Calculated properties

Task: estimate the ωB97X-D3(BJ) result for gaseous ReO3Me⁻ (doublet, anion of: methyltrioxorhenium).
Answer: largest O–Re–O bond angle 123 degrees

Task: estimate the ωB97X-D3(BJ) result for gaseous ReO3Cl⁺ (doublet, cation of: chlorotrioxorhenium).
Answer: largest O–Re–O bond angle 109 degrees

Q: What does ωB97X-D3(BJ) give for gaseous ReO3F⁻ (doublet, anion of: fluorotrioxorhenium)?
A: The largest O–Re–O bond angle is 122 degrees.